Task: estimate the r2SCAN result for Ca₂GaSnN₃ (Cm, no. 8).
Answer: calculated band gap 1.6 eV